Task: estimate the r2SCAN+rVV10 result for the etch step F(g) → F (on the site's own Si), with the surface's Si-Si parted (the first reaction of F• near the Si-Si dimer bond of (*Si)2(*SiF)SiF; biaxially strained by -2%) on Si(100)-(2×1), with one F on each dimer atom (1.14 nm² cell) (remark: the etchant has already bound at the start; the saddle may be that of another motion).
Answer: Δμz per cell (TS − initial surface, z pointing out of the surface) -0.03 e Å, partial atomic charge (Hirshfeld) of the reacting Si in the transition structure 0.24 e and partial atomic charge (Hirshfeld) of the reacting F in the transition structure -0.14 e

Q: What does r2SCAN+rVV10 give for the etch step XeF2(g) → F (on 1 Si) + XeF (on 1 Ge) (XeF2 breaking its Xe-F bond) on clean, dimer-reconstructed Si0.5Ge0.5(100) with buckled dimers in a p(2×2) cell (1.22 nm² cell) (remark: one random arrangement of the alloy)?
A: The outward supercell dipole with surface-bound products minus that of the starting surface is -0.90 e Å.

Q: What does r2SCAN+rVV10 give for the etch step (*Ge)GeCl3 + HF(g) → *GeH + GeCl3F(g) (HF breaking the last Ge-Ge back bond; once the site has reacted with 2 Cl2) on (100) germanium with a 2×1 dimer reconstruction and every dimer atom singly Cl-terminated (1.28 nm² cell) (remark: includes the strain of a crowded layer; may include the relief of strain in an etched pit)?
A: The Δμ per cell along the outward normal (final minus initial surface, any gaseous product removed) is 0.12 e Å.